PrTeCl in #129 was studied in HSE06 hybrid DFT, where its undoped conductivity over relaxation time (a, 600 K) equals 0.00041 ×10¹⁸ per Ω m s, its undoped conductivity over relaxation time (a, 900 K) equals 0.019 ×10¹⁸ per Ω m s, its undoped conductivity over relaxation time (c, 600 K) equals 9.8e-05 ×10¹⁸ per Ω m s and its undoped conductivity over relaxation time (c, 900 K) equals 0.0048 ×10¹⁸ per Ω m s. Within r2SCAN meta-GGA, β-AlLi₅O₄ is found to have a mean on site force constant (Li) of 87 N/m, a mean on site force constant (Al) of 489 N/m and a mean on site force constant (O) of 215 N/m. K₄P₃ in #63 was studied in HSE06 with spin–orbit coupling, where its undoped conductivity over relaxation time (300 K) equals 49 ×10¹⁸ per Ω m s, its undoped conductivity over relaxation time (600 K) equals 49 ×10¹⁸ per Ω m s and its undoped conductivity over relaxation time (900 K) equals 48 ×10¹⁸ per Ω m s. Electrons in HgZnS2 in P-4m2 was studied in r2SCAN with spin–orbit coupling, where its Seebeck coefficient at 300 K (doping 1e+18 per cm³) equals -224 μV/K, its Seebeck coefficient at 300 K (doping 1e+19 per cm³) equals -78 μV/K and its Seebeck coefficient at 300 K (doping 1e+20 per cm³) equals -23 μV/K. Within r2SCAN meta-GGA, CdCa₂As₂ in #36 is found to have a mean electronic permittivity of 9.20, a mean static permittivity of 16.9, a mean polar phonon of 27 meV and a mean phonon of 18 meV. Sn₅Ir₆B₂ in #189 was studied in r2SCAN meta-GGA, where its mean on site force constant (Ir) equals 218 N/m, its mean on site force constant (Sn) equals 148 N/m and its mean on site force constant (B) equals 181 N/m. Ag₂SiS₃ in #14 was studied in r2SCAN meta-GGA, where its highest phonon frequency equals 592 cm-1, its mean phonon frequency equals 211 cm-1, its Debye temperature of the mean phonon frequency equals 404 K, its widest phonon gap equals 90 cm-1, its zero point energy equals 39.2 meV/atom and its isochoric specific heat at 298 K equals 0.390 J/(g K). ThCr2Si2-type Rh₂BaAs₂ was studied in r2SCAN meta-GGA, where its superconducting gap equals 0.17 meV, its gap spread equals 88 %, its London penetration depth equals 59 nm, its coherence length equals 380 nm, its Sommerfeld coefficient with phonon enhancement equals 11 mJ/(K² mol of formula units) and its states of both spins at Fermi level equals 0.63 per eV per atom. Electrons in the conduction band of Ga₂Ag₂Te₃S in #5 was studied in HSE06 with spin–orbit coupling, where its Seebeck coefficient at 600 K (doping 1e+18 per cm³) equals -323 μV/K, its Seebeck coefficient at 600 K (doping 1e+19 per cm³) equals -147 μV/K and its Seebeck coefficient at 600 K (doping 1e+20 per cm³) equals -55 μV/K. Within r2SCAN and r2SCAN+rVV10, SnHgK₂Se₄ in #121 is found to have a largest Pockels coefficient of 2.13 pm/V, a largest n3r of 30.2 pm/V and a largest n3r over the permittivity along the field of 3.10 pm/V. SbAsTe₃ in #12 was studied in HSE06 with spin–orbit coupling, where its undoped Seebeck coefficient (third, 300 K) equals 234 μV/K, its undoped Seebeck coefficient (third, 600 K) equals 165 μV/K and its undoped Seebeck coefficient (third, 900 K) equals 104 μV/K. MgPSeS2 in C2/m was studied in r2SCAN+rVV10, where its highest phonon frequency equals 601 cm-1, its highest longitudinal phonon frequency at gamma equals 594 cm-1, its mean phonon frequency equals 256 cm-1, its Debye temperature of the mean phonon frequency equals 491 K, its widest phonon gap equals 84 cm-1 and its zero point energy equals 47.6 meV/atom. Within r2SCAN meta-GGA, W₂La₂O₉ in #2 is found to have an electron Frohlich coupling of 5.85, a hole Frohlich coupling of 5.40, a hole polaron binding of 342 meV and a mean longitudinal polar phonon of 58 meV. Within r2SCAN meta-GGA, Zr5Ti7O24 in P2 is found to have a highest polar longitudinal frequency of 829 cm-1. Within r2SCAN meta-GGA, La(BF4)3 in P63/m is found to have a static dielectric constant of 5. Within HSE06 with spin–orbit coupling, Pb₂Se₅ in #1 is found to have a undoped carriers of each sign (300 K) of 1.4e+14 per cm³, a undoped carriers of each sign (600 K) of 1.8e+17 per cm³ and a undoped carriers of each sign (900 K) of 2.8e+18 per cm³.